Computed values

Calculations on a Cl atom (bonded to Si, and to Zr of the surface) of intact adsorbed SiH2Cl2 on bare monoclinic ZrO2(-111) (coverage 0.75 per nm²) with r2SCAN ΔSCF on r2SCAN+rVV10 geometries (remark: its lab check passed, but had no case like this; at best metastable, as a reacted form is lower) yield a core-level Cl 2p3/2 binding energy (from the vacuum level of the adsorbate-free surface, calibrated to one measured line) of 204.43 eV.

Calculations on the reaction Al-O + H2 → Al-H + H-O of one molecule with one Al-O bond in Al3O3N glass (2 typical bonds, averaged) with PBE0-D3(BJ) on r2SCAN+rVV10 geometries (remark: barely checked against measurements; a learned potential made the glass; probably about 0.2 eV too low, to judge by coupled cluster on molecules; the search is unsure in glasses with a metal; the molecule may have easier ways to react; at some sites the attacked bond doesn't fully break) yield a transition-state energy (relative to the free gas and the empty glass) of 2.32 eV.